Simulation summary

When Re3Mn3Pt2 [P-6m2] is calculated with PET-OMat-S (machine-learned potential), the lowest zone-center optical phonon frequency (negative if imaginary) is 74.94 cm^-1.